{"formula": "(001)-oriented orthorhombic TaIr surface", "sg": "Pmma", "case": "outermost layer Ir, subsurface 2 Ta", "xc": "r²SCAN", "specific surface energy [J/m2]": 2.63}